{"formula": "gaseous PdS⁻", "case": "doublet, anion of: palladium monosulfide", "xc": "ωB97X-D3(BJ)", "Pd–S distance [Å]": 2.149}